- Mg6ZnVO8 (#123): r2SCAN+U largest sphere-integrated spin magnetisation 2.19 Bohr magnetons
- SrIn2CrF8 (P-1): r2SCAN+U shifted to the HSE06 gap n(0) 1.66, high-frequency dielectric constant 2.75, RI at 589 nm 1.69, optical anisotropy Δn in the long-wavelength limit 0.151, Δn(589 nm) 0.186, V-number 24
- Y4Mg3Co2 (#10): r2SCAN meta-GGA volume scaling exponent of the magnetic moment 1.01, bulk modulus 46.9 GPa
- Si (#55): r2SCAN meta-GGA n(Si 3p) per atom summed over filled states 2.8, centre of gravity of the occupied Si 3p states with respect to the top of the valence band -3.43 eV
- Ra4ScWReO12 (R3m): r2SCAN meta-GGA mean atoms-in-molecules (AIM) basin volume for Ra 24.4 Å^3, mean atoms-in-molecules (AIM) basin volume for Sc 8.6 Å^3, mean atoms-in-molecules (AIM) basin volume for W 8.8 Å^3, mean atoms-in-molecules (AIM) basin volume for Re 8.6 Å^3, mean atoms-in-molecules (AIM) basin volume for O 13.2 Å^3
- Zr3IrZn2 (P-3m1): r2SCAN meta-GGA Fermi-level density of states 0.64 per eV per atom
- K2PbPuCl8 (#10): r2SCAN+U mean atoms-in-molecules (AIM) basin volume for K 22.0 Å^3, mean atoms-in-molecules (AIM) basin volume for Pb 25.7 Å^3, mean atoms-in-molecules (AIM) basin volume for Pu 18.2 Å^3, mean atoms-in-molecules (AIM) basin volume for Cl 37.1 Å^3
- LaRhIr2Al4 (#166): r2SCAN meta-GGA ρ × λ (worst axis) 58.3 ×10⁻¹⁶ Ω m²
- LaIr2Ge4 (Pnma): r2SCAN meta-GGA mean Bader effective charge QB of La 1.49 e, mean Bader effective charge QB of Ir -1.11 e, mean Bader effective charge QB of Ge 0.18 e
- Sc6IrSb2 (P-62m): r2SCAN meta-GGA L* (CIELAB colour) 67, CIELAB a* (+ red, − green) 6, color parameter b* 1, chroma in the CIE L*a*b* colour space 7
- Ca3Au2Al4 (C2/m): r2SCAN meta-GGA mean atoms-in-molecules (AIM) basin volume for Ca 14.8 Å^3, mean atoms-in-molecules (AIM) basin volume for Au 39.0 Å^3, mean atoms-in-molecules (AIM) basin volume for Al 21.1 Å^3
- RbRe3Br10 (#12): HSE06 hybrid DFT calculated Eg^dir 1.54 eV, calculated fundamental gap including spin–orbit effects 1.51 eV, calculated Eg^dir (with SOC) 1.52 eV
- Sc7As3 (#186): r2SCAN meta-GGA mean atomic volume 21.0 Å³ per atom
- GdZnIn (#194): r2SCAN meta-GGA n(Gd 5d) per atom summed over filled states 2.4, DOS-weighted average of E − EF over occupied Gd 5d states -2.12 eV, n(Gd 4f) per atom summed over filled states 7.0, DOS-weighted average of E − EF over occupied Gd 4f states -5.65 eV, n(Zn 3d) per atom summed over filled states 9.9, DOS-weighted average of E − EF over occupied Zn 3d states -7.45 eV
- MnTeS (P2/m): r2SCAN+rVV10 Mn spin moment magnitude (with SOC) 3.36 Bohr magnetons, Te spin moment magnitude (with SOC) 0.20 Bohr magnetons, total spin magnetic moment with spin-orbit coupling 3.16 μB per formula unit
- KOH·H2O (#14): r2SCAN shifted to the HSE06 gap direct absorption edge (α = 1 μm⁻¹) 6.75 eV, calculated E_onset − Eg 0.45 eV, direct absorption edge (α = 10 μm⁻¹) 7.65 eV, direct optical absorption coefficient α at λ = 589 nm 0.00 per μm, theoretical maximum power conversion efficiency of a 0.5 μm thick solar cell from direct absorption 0.0 %